Calculated properties

[LAK on r2SCAN geometries] amorphous In-Ga-Zn oxide (In:Ga:Zn = 3:1:2), In atom (bonded to 5 O; 2.69 Å from the defect) at interstitial H (charge +1; as a hydroxyl; nearest metals In at 2.6 Å, In at 2.7 Å, In at 2.7 Å, Zn at 2.9 Å and Ga at 3.0 Å) (remark: such values missed their lab check, which had only other elements; a learned potential made the glass; the structure isn't a minimum in HSE06): nuclear quadrupole interaction constant C_Q(¹¹⁵In) = 201 MHz
[RPBE on rescaled PBEsol geometries] TiN in Fm-3m, B step (close-packed, with a triangular microfacet) on the N-ended (111) surface, unreconstructed, one layer high, from the vicinal (221) surface with terraces 8.6 Å wide, second lowest-energy edge termination in PBEsol at midway chemical potentials, whose least coordinated atom is N with 2 neighbours, with 0.33 more N atoms per period than the crystal and its terraces would have (remark: the same calculation in r2SCAN+rVV10 missed its lab check; a single point with large forces left, so relaxing it would change the energy; may include a rearrangement that the flat terrace's cell can't make; the unreconstructed terrace may be unstable against steps): ledge energy per edge period with μ at the mean of its pure-element bounds = 1910 meV, ledge energy per unit length at the centre of the chemical potential window set by the pure elements = 630.9 meV/Å, titanium-rich step-edge formation energy per repeat (μ_Ti at its pure-element value) = 2421 meV, nitrogen-rich step-edge formation energy per repeat (μ_N at its pure-element value) = 1398 meV
[CCSD(T) with measured sublimation enthalpies and rev-vdW-DF2's formation energy of the solid] reaction Mo(N(CH3)2)4(g) + Si2H6(g) → MoSi2(s) + 4 HN(CH3)2(g) + H2(g): ΔH(298 K) of reaction = -4.25 eV
[r2SCAN+rVV10] polar Pca2₁ ZrO2 containing Ca on 3.12% of cation sites together with compensating O-site vacancies on 1.56% of O sites, ε_biax = -1%, (001) film, one Zr31CaO63 SQS, monodomain, axes: 1 long, 3 along P (P = 0 in fluorite): frozen-ion piezoelectric constant e33 = 0.63 C/m², e33 − e33^(0), with e33^(0) the clamped-ion term = -1.83 C/m², clamped-ion elastic stiffness constant c33 = 423 GPa
[r2SCAN-D4//ωB97X-D3(BJ)] gas-phase dissociative electron attachment e⁻ + AlCl2(NEt2) → AlCl2⁻ + NEt2 (remark: not checked against measurements): reaction threshold energy from thermochemistry at 0 K = 1.55 eV
[RPBE + transition-state theory with r2SCAN vibrations] Si-site vacancy at the Si-terminated surface of the CsCl-type RuSi(111) slab, ideal surface with the energetically preferred termination (remark: the same calculation in r2SCAN missed its lab check on pure metals' adatoms; this ideal face wouldn't be stable in equilibrium): lg D_defect (D in cm²/s, 300 °C) = -5.9, decimal logarithm of the thickness-weighted surface mass diffusivity δD in cm³/s at 100 °C in the stoichiometric crystal = -35.7, decimal logarithm of the thickness-weighted surface mass diffusivity δD in cm³/s at 300 °C in the stoichiometric crystal = -26.3, decimal logarithm of the thickness-weighted surface mass diffusivity δD in cm³/s at 400 °C in the stoichiometric crystal = -23.7
[ωB97M-V/SMD//B3LYP-D4] the aqueous cleavage of the Si-N bond of Si(NHSiH3)(NH2)2-NHSiH3 (a cluster model of silicon nitride) by OH⁻, 3 further explicit waters, etchant at 1 mol/L, associative path (remark: this method missed its lab check): relative electronic energy of the product complex (separated reactants set to zero) = -90.2 kJ mol⁻¹
[one-shot HSE06 on r2SCAN+rVV10 orbitals and geometries] unsupported 5-cation-layer (111) slab cleaved from ferroelectric o-HfO2 (Pca21), polar axis [001], H2O-covered surfaces (1 H2O/45 Å² each) (remark: not checked against measurements; includes the effect of the field from its faces' net charge): surface excess energy per unit area relative to the parent crystal and gaseous H2O at 0 K, averaged over both sides = 0.831 J/m^2, formation energy relative to monoclinic P21/c bulk and gas-phase H2O at 0 K = 304.9 meV per cation
[ωB97X-D3(BJ)] gaseous PhNO2, name: nitrobenzene: R_N–O = 1.213 angstrom, R_N–C = 1.483 angstrom, C–C bond length = 1.392 angstrom, R_C–H = 1.090 angstrom
[r2SCAN+rVV10] a free-standing (-111) film of 6 cation layers cut from monoclinic (P21/c) Hf0.5Zr0.5O2, Hf and Zr in alternate planes, bare, doped with 2 La for Hf and 1 O vacancy per 44 Å² cell, dopants in the middle layers (remark: not checked against measurements): avg. effective CN of La = 6.65, average La–ligand distance in the first coordination shell = 2.407 angstrom, average Bader effective charge of La = 2.12 e, nearest-neighbor La–La distance = 3.63 angstrom, nearest oxygen vacancy–lanthanum distance = 1.62 angstrom, mean Δ(bond vector) far from dopants = 0.06 angstrom
[r2SCAN+rVV10] unsupported 3-cation-layer (110) slab cleaved from ferroelectric o-Hf0.5Zr0.5O2 (Pca21), P ∥ c, alternating Hf/Zr planes, unpassivated (remark: not checked against measurements; it may have no barrier to the lower form; only metastable; the k-mesh can miss a band edge): EA (bulk band edge, higher-vacuum-level surface) = 1.31 eV, χ (bulk CBM, lower-E_vac side) = 1.28 eV
[harmonic transition-state theory on r2SCAN+rVV10//rev-vdW-DF2] reaction Hf(N(CH3)2)(NH2)* → Hf(HN(CH3)2)(NH)* on Hf/N-terminated HfN(100) (remark: the same calculation in rev-vdW-DF2 missed its lab check on barriers; the program warned about an electronic state): log10 of the rate constant of the forward reaction in s⁻¹ at 200 °C = -8.2, log10 of the rate constant of the forward reaction in s⁻¹ at 300 °C = -4.3, log10 of the rate constant of the forward reaction in s⁻¹ at 400 °C = -1.5, log10 k_b(300 °C) in s⁻¹, backward reaction = 5.6
[transition-state theory on r2SCAN+rVV10] amorphous Al2O3 with 7.2 OH per nm², reaction MoCl5 → MoCl4* + Cl* at a full inhibitor layer of pivalic acid (bound by tBuCOOH + OH* → C5H9O2* + H2O; 3.6 per nm²), less one molecule per cell,, 1.11 nm² cell, gas at 10 Pa (remark: not checked against measurements; a surface atom is drawn up, over an unknown barrier; from a constrained structure, not a true saddle; in the adsorbed product the ligand only bridges to the surface; one patch of a glass that a learned potential made; other bonds change too; the constraint may raise the top; the slab has a lower form; with estimated vibrations): log10(k_−1/s⁻¹) for the reverse step at 400 °C = -2.8
[binary-encounter-Bethe (BEB) theory on Hartree-Fock orbitals with an ωB97M-V threshold] gaseous Se(OMe), name: methoxoselenium (remark: not checked against measurements): total electron-impact ionization cross section at 10 eV = 0.160 Å², total electron-impact ionization cross section at 12 eV = 0.655 Å², total electron-impact ionization cross section at 15 eV = 1.54 Å², total electron-impact ionization cross section at 20 eV = 3.17 Å², total electron-impact ionization cross section at 30 eV = 5.64 Å², total electron-impact ionization cross section at 50 eV = 7.66 Å²
[RPBE] a single Cu adatom at a close-packed step, with Zn in every second site of its edge, of Cu(100) (remark: the added element's arrangement is assumed): E(step foot) − E(terrace) = -0.303 eV
[r²SCAN] ScAl in Pm-3m, O bound to the Al vacancy, oxygen with 1 Al and 4 Sc in its coordination shell: partial charge on oxygen from Bader analysis = -1.63 e, volume of the O atom's Bader basin = 13.2 Å³
[r²SCAN] underdense amorphous InGaZnO4 of density 5.24 g/cm³, In atom (bonded to 6 O; 2.86 Å from the defect) at interstitial H (charge +1; as a hydroxyl; nearest metals Zn at 2.4 Å, In at 2.6 Å, In at 2.9 Å, In at 3.1 Å and Ga at 3.2 Å) (remark: such values missed their lab check, which had only other elements; a learned potential made the glass; the sign means little, as η is near 1): nuclear quadrupole interaction constant C_Q(¹¹⁵In) = -261 MHz, quadrupole asymmetry parameter η = 0.96
[r2SCAN ΔSCF on r2SCAN+rVV10 geometries] OH-terminated α-cristobalite SiO2(101) bearing 4.9 single Si–OH groups per square nanometer, surface O atom (bonded to Si, and to Hf of the adsorbate; 0.1 Å above the adsorbate-free surface's top heavy atom) beside the adsorbed product of the step O-Hf(MeCp)2(OMe)* + NH3 → O-Hf(MeCp)2(NH2)* + MeOH (earlier: Hf(MeCp)2Me(OMe) binds at O-H and loses Me as CH4), 0.61 nm⁻² coverage (remark: its lab check passed, but had no case like this; the product may have lower forms): O 1s binding energy (referenced to the vacuum level of the adsorbate-free surface, calibrated to one measured line) = 536.29 eV, O 1s relative binding energy (substrate line set to zero) = -1.69 eV, initial-state contribution to the O 1s core-level shift relative to the substrate peak = -0.93 eV, final-state component of the O 1s CLS (referenced to the substrate line) = -0.76 eV
[ωB97M-V//r2SCAN+rVV10] GaF3(01-12), fivefold site, reaction Ga(TMEDA)* + 3 F* → Ga vacancy + GaF3(TMEDA)(g) (TMEDA = tetramethylethylenediamine) at a top Ga atom (originally bonded to 5 F), surface area of 2.01 nm² per cell (remark: not checked against measurements): ΔE_des of the etch product = 5.58 eV
[r2SCAN+rVV10] h-BN-like Al0.75Sc0.25N with 16.7% Ga substitution on the cation sublattice, layers constrained to be planar, film constrained in plane to the (0001) net of the wurtzite phase, equibiaxial strain +2%, alloy modeled by one Al28Sc12Ga8N48 SQS (remark: not checked against measurements): total energy difference with respect to the wurtzite-phase film = 206.4 meV per formula unit
[r2SCAN+rVV10//rev-vdW-DF2] reaction Al(CH3)3* + IrF6* → Al(CH3)3F* + IrF5* on the Al/Ir-terminated IrAl(110) surface (remark: this method puts whole depositions too far uphill; a bond is so stretched that an adsorbate may be little more than its pieces; the surface itself rearranges): ΔE_r (each adsorbed species calculated separately) = -2.91 eV
[PBE0-D3(BJ)//ωB97X-D3(BJ)] gas-phase EI fragmentation pathway W(C6H6)(CO)3 + e⁻ → [W(CO)3]⁺ + C6H6 + 2e⁻ (remark: not checked against measurements): reaction threshold energy from thermochemistry at 0 K = 11.41 eV
[one-shot HSE06 on r2SCAN+rVV10 orbitals and geometries] I41/amd TiO2 (anatase) as a freestanding (112) slab 6 cation layers thick, biaxially strained by +2%, no adsorbates (remark: this method missed its lab check; the k-mesh can miss a band edge): ionisation potential from the bulk valence band maximum averaged over the two faces = 8.84 eV
[ωB97M(2)//PBE0-D3(BJ)] gas-phase reaction GeCl2(thf) → GeCl2 + THF, thf: tetrahydrofuran (remark: not checked against measurements): bond dissociation energy at 298 K (as an enthalpy) = 79.4 kJ mol⁻¹
[RPBE] CsCl-type IrAl(110) / 4 atomic planes of hcp Ru(0001) / CsCl-type IrAl(110) junction, bottom-to-top order, commensurate at 5:10:5 surface unit cells, ≤3.2% strain, close-packed directions aligned (remark: the same calculation in r2SCAN missed its lab check; an idealized interface): Dupré work of adhesion W_A between Ru and the IrAl on top of it = 3.44 J/m^2
[PBEsol ΔSCF on r2SCAN+rVV10 geometries] hydroxylated m-ZrO2(-111) slab with 4.5 bridge-bonded OH per nm² of surface, surface O atom (bonded to H and 2 Zr; level with the surface's top heavy atom; one of 3 alike) (remark: its lab check passed, but had no case like this): O 1s core ionization energy (vacuum-level reference, calibrated using one measured peak) = 535.74 eV, O 1s relative binding energy (substrate line set to zero) = 0.91 eV
[r²SCAN] amorphous 1:1:4 indium-gallium-zinc oxide, O atom (bonded to 2 In and 2 Zn at 2.08 to 2.18 Å), no defects, quench #2 (remark: such values missed their lab check; a learned potential made the glass; the sign means little, as η is near 1): ¹⁷O NMR quadrupolar coupling parameter C_Q = 2.11 MHz, quadrupole asymmetry parameter η = 0.98
[CCSD(T)//PBE0-D3(BJ)] gas-phase reaction GeH3(SiH3) → GeH2 + SiH4 (remark: the same calculation in ωB97M-V missed its lab check; the saddle lies below the separated products): H_TS − H_reactants at 298 K, single step = 151.3 kJ mol⁻¹
[transition-state theory on r2SCAN-D4//PBE0-D3(BJ)] gas-phase reaction Zr(OiPr)4 + H2S → Zr(OiPr)3(SH) + iPrOH (remark: not checked against measurements; the saddle lies below the separated products; the barrier from the reactants' complex may be much higher): log10 of the pseudo-first-order rate coefficient (s⁻¹) at 200 °C under 100 Pa of the co-reactant = 1.0, log10 of the pseudo-first-order rate coefficient (s⁻¹) at 300 °C under 100 Pa of the co-reactant = 1.0, log10 of the pseudo-first-order rate coefficient (s⁻¹) at 400 °C under 100 Pa of the co-reactant = 0.9
[HSE06 (relaxed in HSE06)] amorphous indium zinc oxide (In:Zn = 2:1) with self-trapped holes forming a peroxide defect of charge +2, on atoms up to a few Å from an O site at the VB top, whose original bonds to Zn measured 1.89, 1.90, 1.94 and 2.02 Å (remark: a learned potential made the glass; not checked against measurements, and a related check on crystals missed; one site in one model): (+2/0) level's depth below the conduction band minimum = 1.13 eV, (+2/0) level relative to the valence band maximum = 0.81 eV
[binary-encounter-Bethe (BEB) theory on Hartree-Fock orbitals with an ωB97M-V threshold] gaseous AlH2(AsH3), name: (arsine)dihydridoaluminium (remark: not checked against measurements): total electron-impact ionization cross section at 8 eV = 0.510 Å², total electron-impact ionization cross section at 10 eV = 1.15 Å², total electron-impact ionization cross section at 12 eV = 1.87 Å², total electron-impact ionization cross section at 15 eV = 3.26 Å², total electron-impact ionization cross section at 20 eV = 5.81 Å², total electron-impact ionization cross section at 30 eV = 8.56 Å²
[harmonic transition-state theory on RPBE//rev-vdW-DF2] Ti(C2H4)Cl3* → TiCl3* + C2H4* on Al-terminated γ-TiAl(110): log10 of the rate constant of the forward reaction in s⁻¹ at 200 °C = 7.4, log10 of the rate constant of the forward reaction in s⁻¹ at 300 °C = 8.4, log10 of the rate constant of the forward reaction in s⁻¹ at 400 °C = 9.1